FeNi5B4 (C2/m)
functional: r2SCAN
remark: doubtful: it includes the strain energy of another functional's geometry
E_form: -0.16 eV atom⁻¹

Co2FeNi (Pmm2)
functional: WC
remark: doubtful: it includes the strain energy of another functional's geometry
CoNi–CoFe mixing energy (P-6m2 endmembers as reference): -51.25 meV/atom

CaTi2Ga4 (I4/mmm), neutral Ga interstitial, 28-atom cell
functional: HISS
electronic density of states near the Fermi level (within about 0.4 eV): 0.438 states/eV per atom

Ta5Au (Cmmm)
functional: r2SCAN
electronic density of states near the Fermi level (within about 0.4 eV): 0.869 states/eV per atom

ordered Mg0.5Cd0.5S0.5Se0.5(11-20) slab (P3m1), thickness t = 4.2 Å
functional: PET-MAD-S 1.6+D3(BJ) (machine-learned potential)
surface energy γ: 0.52 J m-2

full-Heusler caesium potassium antimonide(1 1 0) slab, thickness t = 9.1 Å
functional: HSEsol
electron affinity χ: 2.26 eV
experiment: CsK2Sb (Fm-3m): electron affinity = 1.1 eV

LaInAl (P31m)
functional: HISS
electronic density of states near the Fermi level (within about 0.4 eV): 0.455 states/eV per atom

Sc6Cu2O (P21/c), neutral H interstitial, 36-atom cell, from the pure elements
functional: MACE-MPA-0 (machine-learned potential)
remark: doubtful
E_form: -0.86 eV